Computed values

Compound, Symmetry, System, Functional, Remark, Result
ordered Mg₀.₂Hg₀.₆Zn₀.₂Te, No. 44, (100) plane strained biaxially by +1.5%, PET-OMAD-S (machine-learned potential), -, E_strain 2.973 meV per atom; average in-plane stress (σxx + σyy)/2 (tensile > 0) 0.963 GPa
WSSe, No. 187, (0001) plane strained biaxially by -1.6%, PET-MAD-S 1.6+D3(BJ) (machine-learned potential), -, E_strain 8.237 meV per atom; average in-plane stress (σxx + σyy)/2 (tensile > 0) -4.388 GPa
Mg2Ti3O8, P63mc, "+1.5% uniaxial strain along [0001], other dimensions held", GGA-PBEsol, -, E_strain 1.224 meV per atom; longitudinal stress in uniaxial tension (+) or compression (−) 2.521 GPa
Ti₆CN₅, No. 10, +1.5% [010] uniaxial strain, GGA-PBEsol, -, E_strain 2.905 meV per atom; longitudinal stress in uniaxial tension (+) or compression (−) 6.855 GPa
MnCoP, Pnma, -0.5% biaxial strain in the (100) plane, PET-OMat-S (machine-learned potential), -, E_strain 0.624 meV per atom; average in-plane stress (σxx + σyy)/2 (tensile > 0) -1.792 GPa
beta-gallia, -, (100) plane strained biaxially by +3%, PET-OMat-S (machine-learned potential), -, E_strain 12.82 meV per atom; average in-plane stress (σxx + σyy)/2 (tensile > 0) 5.996 GPa
ordered Sb₂Se₁.₅Te₁.₅, -, "free-standing 2D crystal, εxx = +2.25%, other strain components zero, x ∥ shortest lattice vector", GGA-PBE, -, E_strain 2.949 meV per atom; uniaxial membrane stress (negative in compression) 1.381 N/m
Eu-Ag-Bi compound EuAgBi, No. 194, (0001) plane strained biaxially by +1%, PET-OMat-S (machine-learned potential), -, E_strain 1.856 meV per atom; average in-plane stress (σxx + σyy)/2 (tensile > 0) 1.038 GPa
cadmium germanium arsenide (CdGeAs₂), No. 39, (100) plane strained biaxially by +1.6%, r²SCAN, -, E_strain 4.380 meV per atom; average in-plane stress (σxx + σyy)/2 (tensile > 0) 1.741 GPa
Ru7Co, P4/mmm, +0.8% uniaxial strain along [001], GFN1-xTB (tight binding), -, E_strain 0.854 meV per atom; longitudinal stress in uniaxial tension (+) or compression (−) 2.045 GPa
SnSi₅C₆, No. 156, (101̄0) plane strained biaxially by -0.75%, r²SCAN, -, E_strain 2.123 meV per atom; average in-plane stress (σxx + σyy)/2 (tensile > 0) -3.977 GPa
SnGe₂SeTe₂, No. 44, "+3.6% (001) biaxial strain, out-of-plane dimension fixed", GGA-PBE, doubtful, E_strain 21.09 meV per atom
HfTi2Nb3C5N, Cm, +2.25% shear strain between [001] and [010], CHGNet 0.3.0 (machine-learned potential), -, E_strain 1.832 meV per atom; τ 2.327 GPa
CsBiF₄ (cesium bismuth fluoride), No. 166, strained +1.5% in shear between [0001] and [11̄00], PET-OMAD-S (machine-learned potential), -, E_strain 0.248 meV per atom; τ 0.272 GPa
Fe-Co-Pt-Ni compound Fe₄Co₂PtNi, No. 38, -3.6% [100] uniaxial strain, PET-OMat-S (machine-learned potential), doubtful: it relaxed to a cell whose proportions differ from the given one's by over 8%, E_strain -1.369 meV per atom; longitudinal stress in uniaxial tension (+) or compression (−) -0.099 GPa
CoV2RuO6, R3, -1% biaxial strain in the (0001) plane, GGA-PBEsol, doubtful, E_strain 1.247 meV per atom; average in-plane stress (σxx + σyy)/2 (tensile > 0) -1.947 GPa
rock-salt PbTe, Fm-3m, -2% uniaxial strain along [001], GFN1-xTB (tight binding), -, E_strain 12.94 meV per atom; longitudinal stress in uniaxial tension (+) or compression (−) -7.146 GPa
BaCaTi2O6, Fm-3m, -0.75% biaxial strain in the (111) plane, GGA-PBEsol, -, E_strain 1.675 meV per atom; average in-plane stress (σxx + σyy)/2 (tensile > 0) -2.876 GPa
In₆Se₇ (indium selenide), No. 11, +2% axial strain along [100] at fixed cross-section, GGA-PBEsol, -, E_strain 2.185 meV per atom; longitudinal stress in uniaxial tension (+) or compression (−) 1.390 GPa
LaBiFe₂O₆ (lanthanum bismuth iron oxide), No. 146, (0001) plane strained biaxially by +2%, SevenNet-0 (machine-learned potential), -, E_strain 8.156 meV per atom; average in-plane stress (σxx + σyy)/2 (tensile > 0) 5.142 GPa
SnHf₅N₈ (tin hafnium nitride), No. 166, "-3% (0001) biaxial strain, out-of-plane dimension fixed", MACE-MPA-0 (machine-learned potential), -, E_strain 35.11 meV per atom; average in-plane stress (σxx + σyy)/2 (tensile > 0) -15.31 GPa
tin(II) sulfide (SnS), No. 62, +1% [001] uniaxial strain, GGA-PBEsol, -, E_strain 0.155 meV per atom; longitudinal stress in uniaxial tension (+) or compression (−) 0.235 GPa
SnSiGeAs₄, No. 3, (001) plane strained biaxially by -0.5%, GGA-PBE, -, E_strain 0.314 meV per atom; average in-plane stress (σxx + σyy)/2 (tensile > 0) -0.407 GPa
ordered ZnSe₀.₄Te₀.₆, No. 160, (0001) plane strained biaxially by -2.4%, Stillinger-Weber (force field), -, E_strain 15.48 meV per atom; average in-plane stress (σxx + σyy)/2 (tensile > 0) -4.316 GPa